Calculated properties

tetragonal CdSb2 (I4122, no. 98) | HSE06 + SOC | intrinsic Seebeck coefficient at room temperature with DOS scattering -409 μV/K | intrinsic Seebeck coefficient at 600 K with DOS scattering -306 μV/K | intrinsic Seebeck coefficient at 900 K with DOS scattering -222 μV/K
chalcopyrite silver indium sulfide (I-42d, no. 122) | r2SCAN + SOC (remark: The undoped crystal's own electrons and holes change the coefficient by 10 μV/K or more up to 10¹⁸ per cm³ at 900 K, and the second set's often at heavier doping and lower temperature too. Those values hang on the gap, and on giving electrons and holes the same relaxation time. r2SCAN usually makes a gap too narrow. HSE06 gives these bands a gap of 1.48 eV) | intrinsic Seebeck coefficient at 600 K with DOS scattering -675 μV/K | intrinsic Seebeck coefficient at 900 K with DOS scattering -438 μV/K
orthorhombic Tl2SnO3 (Pnma, no. 62) | r2SCAN + SOC | intrinsic Seebeck coefficient at 900 K with DOS scattering -694 μV/K
TeSe (P1) | HSE06 + SOC | intrinsic Seebeck coefficient at 600 K with DOS scattering -547 μV/K | intrinsic Seebeck coefficient at 900 K with DOS scattering -307 μV/K